DFT results

According to DFT (PBEsol), Cu3Au-type TiIr3 (6 GPa) has a density of electronic states g(E) within roughly 0.2 eV on either side of the Fermi level of 0.662 states/eV per atom and an average vF of 5.005 10⁵ m/s.
According to DFT (r2SCAN), tetragonal BaCoGa6 [No. 123] has a D_calc of 6.686 g/cc, a mean NN distance of 2.630 Å, a lattice parameter a of 4.304 Å, a c of 8.240 Å and a Co-site bond length averaged over the 8 nearest neighbours of 2.503 Å.
At the hybrid DFT (HSE06) level, monoclinic Bi2AlS4I [No. 12] (+2% biaxial (001) strain at constant perpendicular cell length) shows a calculated Eg of 2.1 eV.
At the DFT (PBEsol) level, orthorhombic Sc2Ni3 [No. 64] shows an incompressibility of 132 GPa.
According to hybrid DFT (HSE06), tetragonal RbKCdO2 [No. 107] ((001) in-plane biaxial strain of -3%) has a calculated lowest direct band-gap energy E_dir of 2.985 eV, a median energy of optical transitions of 7.955 eV, a strain energy of 5.922 meV per atom and an average in-plane stress (tensile positive) of -1.286 GPa.
According to DFT (r2SCAN), tetragonal NaLaTi2O6 [No. 123] (+1.6% strain applied along the [110] axis) has a lattice parameter a of 3.891 Å, a c of 7.791 Å, a D_calc of 4.980 g/cc, a mean NN distance of 2.086 Å, a minimum distance from La to its nearest neighbors of 2.663 Å and a largest La–ligand distance in the first coordination shell of 2.778 Å.
At the DFT (r2SCAN) level, tetragonal Fe5CoNi2 [No. 139] (remark: doubtful: it includes the strain energy of another functional's geometry) shows an E_f of 0.0 eV per atom.
At the DFT (PBEsol) level, tetragonal NaAu5Zn [No. 119] shows an atomic volume of 18 Å3/atom.
According to HSE12, tetragonal VRhPd6 [No. 123] (remark: doubtful: the run may have ended in a false, metastable or unconverged electronic or spin state) has a magnetic moment per atom of 0.0 μ_B/atom.
According to AM05, tetragonal Mg2Hf2Sc [No. 139] has a density of electronic states g(E) within roughly 0.2 eV on either side of the Fermi level of 0.925 states/eV per atom.
At the TASK level, Mg2GeS4 [P-3m1] shows an electron effective mass m* of 0.52 mₑ.
According to DFT (PBEsol), Hf3Ta2VN6 [P3m1] (remark: doubtful) has an E_f of -1.5 eV per atom.